Computed values

Mn2Co4SiGe (P4/mmm); DFT (r2SCAN); enthalpy of formation: -0.42 eV atom⁻¹
HfCoGa2 (Cmcm); DFT (PBEsol); enthalpy of formation: -0.54 eV atom⁻¹
MgZn4O5 (Immm); hybrid DFT (HSE06) (remark: doubtful: it includes the strain energy of another functional's geometry); enthalpy of formation: -1.71 eV atom⁻¹
U2Nb (I4/mmm); DFT (r2SCAN); enthalpy of formation: 0.15 eV atom⁻¹
PbAg₂GeO₄ (I222, no. 23); vdW-DF-cx (remark: doubtful: it includes the strain energy of another functional's geometry); enthalpy of formation: -0.95 eV atom⁻¹
Ba₃SSe₂ (Immm, no. 71); PET-OMAD-S (machine-learned potential); enthalpy of formation: -2.05 eV atom⁻¹
barium ruthenium iron selenide Ba₃RuFe₂Se₉ (P-3m1, no. 164); OFR2 (remark: doubtful: it includes the strain energy of another functional's geometry); enthalpy of formation: -0.87 eV atom⁻¹
Sb₂TeSeS (C2/m, no. 12); DFT-LDA (remark: doubtful: it includes the strain energy of another functional's geometry); enthalpy of formation: -0.24 eV atom⁻¹